Computed values

HSE06 predicts that Pt3Cu (P4/mmm) has a calculated E$_g$ of 0.00 eV.
GW (G0W0@r2SCAN) gives Na2BaSrB2O6 (Cm) a calculated E$_g$ of 6.28 eV.
r2SCAN+SOC predicts that a Pb substitutional on Si in La$_2$Ru$_2$GeSi (P4mm) (1 out of 4) has a DOS within ~0.4 eV of E$_F$ of 0.670 states/eV per atom.
PET-OMat-S (machine-learned potential) gives a Lu substitutional on Gd in M'-type GdTaO$_4$ (1 out of 4) a substitution energy of -0.24 eV.
r2SCAN gives a Ga substitutional on In in LaCuIn (P31m) (1 out of 9) a unit cell dimension a of 7.538 Å, a c-axis lattice parameter of 4.241 Å, a doped-site bond distance d$_{avg}$, averaged over the 12 nearest neighbours of 3.145 Å and a change in cell volume per atom of -1.220 %.
r2SCAN predicts that IrGaGe$_2$ (110) (Cmcm) (10.7-Å-thick slab) has a ⟨d$_{NN}$⟩ of 2.481 Å, a film thickness (nucleus to nucleus) of 9.397 Å and a minimum interatomic distance of 2.413 Å.
PBEsol+DMFT gives Cr substituting for Al in MoSi2-type Au2Al (I4/mmm) (1 in 9) a long-time d-shell moment in the paramagnet (maximum over sites) of 4.041 Bohr magnetons and a largest equal-time local magnetic moment of any d shell of 4.163 Bohr magnetons.
MS0 gives the (001) surface of Ca2ScO3 (Immm) (9.9 Å film) a vacuum work function of 3.48 eV.
r2SCAN+D3(BJ) predicts that a Cd substitutional on Ti in ilmenite-type MgTiO$_3$ (25% Cd doping) has a total spin moment per cell of 2 Bohr magnetons and a maximum atom-resolved spin moment of 0.476 Bohr magnetons.
r2SCAN predicts that AlInO$_2$ (I4mm) has a volume per atom of 15.0 A^3/atom.
PBEsol predicts that Zr4Ru (I4/m) has a DOS within ~0.2 eV of E$_F$ of 1.083 states/eV per atom, a Hill-averaged shear modulus G$_H$ of 48.81 GPa, a polycrystalline Young's modulus (Hill) of 128.9 GPa, an elastic stiffness constant C$_{11}$ of 177.6 GPa, an elastic stiffness constant C$_{12}$ of 93.93 GPa and an elastic stiffness constant C$_{13}$ of 80.90 GPa.
r2SCAN predicts that RaAg$_2$SiSe$_4$ (001) (I222) (12.5-Å-thick slab) has a surface energy per unit area of 0.31 J/m2.
HSE06 gives Al$_4$CS$_4$ (Cmc2$_1$) a volume per atom of 19.7 A^3/atom.
PBEsol predicts that a vanadium substitutional on Al in β1-Cu$_3$Al (1 out of 8) has a DOS within ~0.4 eV of E$_F$ of 0.365 states/eV per atom, a near-E$_F$ spin polarization of 16.38 % and a maximum atom-resolved spin moment of 1.911 Bohr magnetons.
PBEsol gives a film with its surfaces parallel to the (100) planes of Sc$_2$Au$_2$Zn$_3$ (thickness t ≈ 9 Å (ordered-cell indices), Cu substitution at the outermost Au sites) a DOS within ~0.2 eV of E$_F$ of 0.731 states/eV per atom.
HSE06 gives Zr$_2$Ti$_2$N$_3$ (C2/m) a calculated E$_g$ of 0.00 eV.